Relaxed structures from a DFT study of N on C's site next to a vacancy of C in C (Fd-3m)

They can include metastable forms, forms that only their symmetry keeps from distorting, and reference structures, such as a clean host or a free molecule. Many lattices were held, and may come from another functional. Learned potentials proposed many of the starting structures, and made any amorphous part.

A supercell with the defect (94 C and 1 N atoms, charge +1), relaxed in r2SCAN:
95
Lattice="-7.1196 3.5598 3.5598 -7.1196 -5.3397 1.7799 0 1.7799 8.8994" pbc="T T T"
C -4.008 -2.223 1.336
C -2.234 -0.441 1.34
C -6.676 -4.894 2.227
C -4.887 -3.087 2.248
C -3.146 -1.345 2.246
C -4.904 0.445 2.226
C -1.338 0.446 2.228
C -5.859 -2.267 3.029
C -3.982 -0.365 3.04
C -7.567 -4.01 3.108
C -7.565 -0.443 3.118
C -5.785 1.346 3.113
C -2.222 1.341 3.11
C -10.235 -3.114 4.009
C -6.648 -3.086 4.009
C -8.452 -1.333 4.009
C -6.671 0.445 4.002
C -3.143 0.424 4.013
C -8.463 2.221 4.007
C -4.897 2.227 4.005
C -11.122 -2.219 4.9
C -7.557 -2.218 4.889
C -2.239 -0.466 4.89
C -9.345 -0.442 4.9
C -5.861 -0.354 4.936
C -4.005 1.336 4.891
C -7.583 1.352 4.905
C -5.782 3.118 4.896
C -8.451 -3.113 5.786
C -10.234 -1.327 5.794
C -6.645 -1.336 5.756
C -8.463 0.447 5.793
C -4.884 0.425 5.757
C -1.343 0.436 5.782
C -6.678 2.227 5.784
C -3.114 2.222 5.783
C -7.562 -4.007 6.67
C -9.339 -2.225 6.675
C -5.76 -2.221 6.66
C -4.006 -0.467 6.661
C -11.125 -0.433 6.696
C -7.566 -0.436 6.678
C -9.361 1.342 6.698
C -5.791 1.337 6.674
C -2.225 1.328 6.669
C -7.563 3.12 6.676
C -6.667 -3.117 7.556
C -12.013 -1.333 7.567
C -8.445 -1.344 7.562
C -4.893 -1.338 7.562
C -10.232 0.439 7.608
C -6.673 0.443 7.562
C -3.116 0.435 7.555
C -8.457 2.225 7.566
C -4.891 2.222 7.561
C -6.669 4.013 7.563
C -7.555 -2.232 8.448
C -4.004 1.329 8.448
C -11.119 -2.229 8.454
C -9.328 -0.46 8.46
C -12.88 -0.433 8.451
C -5.781 -0.447 8.451
N -11.058 1.259 8.528
C -7.563 1.335 8.454
C -0.447 1.334 8.453
C -5.782 3.116 8.452
C -8.452 -3.12 9.342
C -10.229 -1.346 9.35
C -6.671 -1.336 9.344
C -11.971 0.44 9.35
C -8.449 0.44 9.348
C -4.897 0.444 9.342
C -10.233 2.18 9.348
C -6.676 2.225 9.342
C -3.118 2.22 9.344
C -9.34 -2.233 10.233
C -5.79 -2.228 10.232
C -11.114 -0.458 10.248
C -7.568 -0.455 10.225
C -9.33 1.327 10.247
C -5.783 1.337 10.225
C -7.565 3.113 10.232
C -3.999 3.126 10.225
C -12.012 -1.337 11.127
C -8.452 -1.338 11.126
C -10.229 0.439 11.134
C -6.666 0.455 11.129
C -8.451 2.222 11.13
C -6.678 4.006 11.124
C -12.901 -0.444 12.013
C -9.338 -0.445 12.019
C -11.12 1.334 12.018
C -9.346 3.111 12.014
C -12.011 0.447 12.909
C -10.237 2.225 12.909

A supercell with the defect (94 C and 1 N atoms, charge +1), relaxed in HSE06:
95
Lattice="-7.1196 3.5598 3.5598 -7.1196 -5.3397 1.7799 0 1.7799 8.8994" pbc="T T T"
C -4.008 -2.223 1.336
C -2.235 -0.441 1.341
C -6.676 -4.893 2.227
C -4.886 -3.088 2.247
C -3.145 -1.346 2.245
C -4.906 0.448 2.223
C -1.338 0.446 2.229
C -5.862 -2.265 3.027
C -3.982 -0.364 3.038
C -7.567 -4.009 3.109
C -7.566 -0.443 3.118
C -5.786 1.347 3.113
C -2.223 1.339 3.111
C -10.235 -3.114 4.009
C -6.65 -3.087 4.011
C -8.453 -1.333 4.008
C -6.674 0.448 3.999
C -3.143 0.425 4.013
C -8.463 2.222 4.007
C -4.897 2.228 4.005
C -11.122 -2.219 4.9
C -7.558 -2.218 4.89
C -2.239 -0.466 4.89
C -9.345 -0.442 4.9
C -5.864 -0.353 4.935
C -4.006 1.337 4.891
C -7.583 1.351 4.904
C -5.782 3.118 4.896
C -8.452 -3.114 5.786
C -10.234 -1.326 5.794
C -6.648 -1.337 5.757
C -8.464 0.448 5.793
C -4.884 0.426 5.757
C -1.343 0.437 5.781
C -6.678 2.228 5.784
C -3.114 2.222 5.783
C -7.562 -4.007 6.67
C -9.34 -2.225 6.675
C -5.76 -2.222 6.66
C -4.006 -0.468 6.66
C -11.124 -0.432 6.697
C -7.565 -0.437 6.676
C -9.36 1.341 6.698
C -5.791 1.337 6.673
C -2.225 1.328 6.669
C -7.562 3.12 6.676
C -6.666 -3.117 7.555
C -12.013 -1.333 7.567
C -8.445 -1.344 7.562
C -4.893 -1.338 7.562
C -10.231 0.439 7.611
C -6.673 0.443 7.562
C -3.116 0.435 7.555
C -8.457 2.225 7.566
C -4.891 2.222 7.56
C -6.668 4.013 7.562
C -7.555 -2.232 8.448
C -4.004 1.329 8.448
C -11.119 -2.228 8.454
C -9.327 -0.461 8.46
C -12.879 -0.432 8.452
C -5.781 -0.447 8.451
N -11.05 1.254 8.533
C -7.563 1.335 8.454
C -0.448 1.335 8.454
C -5.782 3.116 8.451
C -8.452 -3.12 9.342
C -10.228 -1.346 9.35
C -6.672 -1.336 9.343
C -11.968 0.44 9.349
C -8.449 0.44 9.348
C -4.897 0.445 9.341
C -10.232 2.178 9.348
C -6.676 2.226 9.341
C -3.118 2.22 9.344
C -9.339 -2.233 10.233
C -5.79 -2.227 10.233
C -11.114 -0.459 10.249
C -7.568 -0.454 10.225
C -9.33 1.327 10.248
C -5.784 1.338 10.224
C -7.566 3.113 10.232
C -4 3.125 10.225
C -12.012 -1.337 11.127
C -8.453 -1.337 11.126
C -10.229 0.439 11.134
C -6.669 0.457 11.126
C -8.452 2.223 11.13
C -6.679 4.007 11.123
C -12.901 -0.443 12.013
C -9.339 -0.445 12.019
C -11.12 1.334 12.017
C -9.346 3.111 12.014
C -12.011 0.448 12.909
C -10.237 2.225 12.908

A supercell with the defect (94 C and 1 N atoms, charge +1), relaxed in PBEsol:
95
Lattice="-7.1196 3.5598 3.5598 -7.1196 -5.3397 1.7799 0 1.7799 8.8994" pbc="T T T"
C -4.008 -2.223 1.335
C -2.235 -0.442 1.341
C -6.676 -4.893 2.228
C -4.886 -3.088 2.248
C -3.146 -1.345 2.246
C -4.905 0.446 2.225
C -1.338 0.445 2.229
C -5.857 -2.265 3.031
C -3.983 -0.365 3.04
C -7.567 -4.01 3.109
C -7.566 -0.443 3.118
C -5.786 1.347 3.113
C -2.223 1.34 3.111
C -10.235 -3.114 4.009
C -6.649 -3.087 4.01
C -8.452 -1.333 4.009
C -6.671 0.446 4
C -3.143 0.424 4.013
C -8.463 2.221 4.007
C -4.897 2.228 4.005
C -11.122 -2.219 4.9
C -7.558 -2.218 4.89
C -2.24 -0.466 4.889
C -9.345 -0.442 4.9
C -5.859 -0.355 4.935
C -4.005 1.337 4.891
C -7.583 1.351 4.904
C -5.782 3.118 4.896
C -8.452 -3.113 5.786
C -10.234 -1.327 5.794
C -6.646 -1.336 5.756
C -8.463 0.447 5.793
C -4.883 0.425 5.757
C -1.343 0.436 5.781
C -6.677 2.227 5.784
C -3.114 2.223 5.783
C -7.562 -4.007 6.67
C -9.339 -2.224 6.675
C -5.761 -2.221 6.66
C -4.006 -0.466 6.661
C -11.124 -0.433 6.696
C -7.565 -0.437 6.677
C -9.361 1.341 6.697
C -5.79 1.337 6.673
C -2.225 1.328 6.669
C -7.562 3.12 6.676
C -6.666 -3.117 7.556
C -12.013 -1.333 7.567
C -8.445 -1.344 7.562
C -4.893 -1.338 7.563
C -10.233 0.441 7.609
C -6.673 0.443 7.561
C -3.116 0.435 7.555
C -8.457 2.225 7.566
C -4.891 2.222 7.56
C -6.668 4.013 7.562
C -7.555 -2.232 8.448
C -4.004 1.329 8.448
C -11.119 -2.228 8.454
C -9.328 -0.46 8.46
C -12.88 -0.433 8.451
C -5.781 -0.447 8.451
N -11.058 1.258 8.528
C -7.563 1.335 8.454
C -0.448 1.335 8.454
C -5.782 3.116 8.451
C -8.452 -3.12 9.342
C -10.229 -1.345 9.35
C -6.671 -1.336 9.345
C -11.971 0.441 9.348
C -8.449 0.441 9.348
C -4.897 0.444 9.342
C -10.234 2.18 9.346
C -6.676 2.226 9.341
C -3.118 2.22 9.344
C -9.34 -2.233 10.233
C -5.79 -2.228 10.233
C -11.114 -0.458 10.248
C -7.567 -0.455 10.225
C -9.331 1.327 10.247
C -5.783 1.338 10.224
C -7.565 3.113 10.232
C -4 3.125 10.225
C -12.012 -1.337 11.127
C -8.452 -1.337 11.127
C -10.23 0.439 11.134
C -6.666 0.456 11.129
C -8.452 2.223 11.13
C -6.679 4.007 11.123
C -12.902 -0.443 12.013
C -9.339 -0.445 12.019
C -11.12 1.334 12.017
C -9.346 3.111 12.014
C -12.011 0.448 12.909
C -10.237 2.225 12.908

A supercell with the defect (94 C and 1 N atoms, charge +1), relaxed in RPBE:
95
Lattice="-7.1196 3.5598 3.5598 -7.1196 -5.3397 1.7799 0 1.7799 8.8994" pbc="T T T"
C -4.008 -2.223 1.336
C -2.235 -0.442 1.341
C -6.675 -4.893 2.228
C -4.886 -3.087 2.249
C -3.146 -1.346 2.247
C -4.905 0.445 2.226
C -1.338 0.445 2.229
C -5.854 -2.262 3.034
C -3.986 -0.368 3.043
C -7.566 -4.009 3.109
C -7.566 -0.443 3.118
C -5.786 1.346 3.113
C -2.223 1.339 3.111
C -10.235 -3.115 4.009
C -6.648 -3.086 4.01
C -8.452 -1.333 4.009
C -6.67 0.445 4
C -3.144 0.424 4.013
C -8.463 2.221 4.007
C -4.897 2.227 4.005
C -11.122 -2.219 4.9
C -7.558 -2.219 4.89
C -2.24 -0.465 4.89
C -9.345 -0.442 4.9
C -5.857 -0.359 4.932
C -4.005 1.337 4.891
C -7.582 1.35 4.904
C -5.782 3.117 4.896
C -8.452 -3.114 5.786
C -10.234 -1.327 5.794
C -6.645 -1.337 5.755
C -8.463 0.447 5.793
C -4.883 0.424 5.756
C -1.343 0.436 5.781
C -6.677 2.227 5.784
C -3.114 2.222 5.783
C -7.563 -4.007 6.671
C -9.339 -2.225 6.675
C -5.761 -2.222 6.66
C -4.006 -0.466 6.661
C -11.124 -0.433 6.696
C -7.564 -0.437 6.676
C -9.36 1.341 6.697
C -5.79 1.336 6.673
C -2.225 1.328 6.669
C -7.562 3.12 6.676
C -6.667 -3.117 7.556
C -12.013 -1.333 7.567
C -8.445 -1.344 7.562
C -4.893 -1.338 7.563
C -10.232 0.44 7.607
C -6.672 0.443 7.561
C -3.116 0.435 7.555
C -8.457 2.225 7.566
C -4.891 2.221 7.56
C -6.669 4.012 7.562
C -7.555 -2.232 8.449
C -4.004 1.329 8.448
C -11.119 -2.229 8.454
C -9.328 -0.46 8.46
C -12.881 -0.433 8.451
C -5.78 -0.447 8.451
N -11.065 1.265 8.522
C -7.563 1.334 8.454
C -0.447 1.335 8.454
C -5.782 3.116 8.451
C -8.452 -3.12 9.342
C -10.229 -1.345 9.35
C -6.671 -1.336 9.345
C -11.972 0.44 9.349
C -8.449 0.441 9.348
C -4.897 0.444 9.342
C -10.234 2.181 9.347
C -6.676 2.226 9.341
C -3.118 2.22 9.344
C -9.34 -2.233 10.233
C -5.79 -2.227 10.234
C -11.114 -0.458 10.248
C -7.567 -0.455 10.226
C -9.331 1.327 10.247
C -5.783 1.338 10.224
C -7.565 3.113 10.232
C -4 3.125 10.226
C -12.012 -1.337 11.127
C -8.452 -1.337 11.127
C -10.229 0.439 11.134
C -6.665 0.457 11.13
C -8.452 2.223 11.13
C -6.679 4.007 11.123
C -12.902 -0.443 12.013
C -9.339 -0.445 12.019
C -11.12 1.334 12.017
C -9.346 3.111 12.014
C -12.01 0.448 12.909
C -10.237 2.225 12.908
